Simulation summary

| crystal | system | method | remark | result |
|---|---|---|---|---|
| TiN(111), with a full layer of NH in the places of the next N | reaction N-H* + BCl3 → N-BCl2* + HCl (first ligand exchange), 0.93 nm² surface cell | r2SCAN+rVV10 | that state lies past the path's highest saddle | ΔZPE_ads before reaction 0.04 eV |
| α-cristobalite SiO2(101) with a single-silanol density of 4.9 nm⁻² | reaction O-Sn(iPr)(NMe2)2* + NH3 → O-Sn(iPr)(NH2)(NMe2)* + HNMe2 (co-reactant's ligand exchange; following O-H* + Sn(iPr)(NMe2)3 → O-Sn(iPr)(NMe2)2* + HNMe2; the grafted Sn is bonded to one O of the surface), 1.63 nm² supercell | r2SCAN+rVV10 | - | ZPE correction to E_ads (before reaction) 0.10 eV; ΔZPE (separated reactants → separated products) 0.11 eV |
| Cl-covered Ge(001)-2×1 | reaction GeH2(g) + Cl* → GeH2Cl* (insertion in a surface bond) at a surface Sn atom next to Ge, 2.56 nm² cell | r2SCAN+rVV10 | - | ΔZPE_ads before reaction 0.13 eV; ZPE correction to the reaction energy, separated reactants → product 0.15 eV |
| hydrogen-passivated (2×1) reconstruction of the silicon (001) surface, outside the reaction site | reaction Ga(C2H5)3(g) → Ga(C2H5)2* + C2H5* (dissociative adsorption) at neighbouring atoms of two dimers in one row (bare Si and bare Si), 2.36 nm² surface cell | r2SCAN+rVV10 | - | ΔZPE_ads before reaction -0.02 eV; ZPE correction to the reaction energy, separated reactants → product 0.03 eV |
| (100) surface of LiF | ligand transfer F* + SnCl4 → Cl* + SnFCl3, which hands Cl to a top Li atom (originally bonded to 5 F), 1.18 nm² surface cell | r2SCAN+rVV10 | - | zero-point energy correction to the pre-reaction adsorption energy 0.01 eV; ΔZPE of reaction (separated reactants → separated products) 0.00 eV |
| bare monoclinic ZrO2(001) | etch step *ZrBr + HBr(g) → *ZrBr-Br + H (on 1 O), where Br is shared with Zr (HBr splitting its H-Br bond; once the site has reacted with 1 HBr), 1.07 nm² cell | r2SCAN+rVV10 | the surface is metastable, as it has a lower form | ZPE correction to E_ads (before reaction) 0.04 eV; zero-point energy correction to the reaction energy relative to the separated reactants 0.15 eV |
| (2×1)-reconstructed Ge(100) surface with each dimer atom capped by a single H | etch step (*Ge)2(*GeH)GeI + HI(g) → (*Ge)2GeI2 + *GeH2 (HI breaking the Ge-Ge dimer bond), 1.28 nm² surface cell | r2SCAN+rVV10 | - | ZPE correction to E_ads (before reaction) 0.02 eV; zero-point energy correction to the reaction energy relative to the separated reactants 0.08 eV |
| GaN(11-20) slab, otherwise clean | reaction H2O(g) + Cl* → OH* + HCl(g) (exchange with a surface group; the molecule's H atom bonds to the surface group's Cl atom, and the rest of the molecule stays on the surface) at a surface Ga atom, H* on a neighboring N, 1.14 nm² periodic cell | r2SCAN+rVV10 | - | ZPE correction to E_ads (before reaction) 0.11 eV; ΔZPE (separated reactants → separated products) -0.04 eV |
| amorphous InGaZnO4 with 6.9 OH per nm² | reaction O-MoF5* + H2O → O-MoF4(OH)* + HF (co-reactant's ligand exchange; following O-H* + MoF6 → O-MoF5* + HF; the grafted Mo is bonded to one O and one OH of the surface), 1.16 nm² cell | r2SCAN+rVV10 | one patch of a glass that a learned potential made | ΔZPE_ads before reaction 0.10 eV; ΔZPE of reaction (separated reactants → separated products) -0.01 eV |
| hydroxylated β-Ga2O3(010), with 5.8 terminal OH and 5.8 bridging OH per nm² | reaction O-H* + Ga(NMe2)3 → O-Ga(NMe2)2* + HNMe2 (first ligand exchange), 1.37 nm² cell | r2SCAN+rVV10 | - | ΔZPE_ads before reaction 0.09 eV |
| GaP(110) slab, otherwise clean | reaction AsH2C(CH3)3(g) + Cl* → AsHC(CH3)3* + HCl(g) (exchange with a surface group; the molecule's H atom bonds to the surface group's Cl atom, and the rest of the molecule stays on the surface) at a surface Ga atom, H* on a neighboring P, 1.25 nm² periodic cell | r2SCAN+rVV10 | - | ZPE correction to E_ads (before reaction) 0.02 eV; ΔZPE (separated reactants → separated products) -0.06 eV |
| clean (110) surface of AlSb | reaction GaCl3(g) → GaCl2* + Cl* (dissociative adsorption; GaCl2 goes to the Sb atom and Cl to the Al atom) at two bonded surface atoms (bare Al and bare Sb), 1.61 nm² surface cell | r2SCAN+rVV10 | - | ΔZPE_ads before reaction 0.03 eV |